Calculated properties

crystal; symmetry; functional; volume [Å³/atom]
In1 N2 Sc1; R3m, rhombohedral; PET-MAD-S 1.6+D3(BJ) (machine-learned potential); 14.9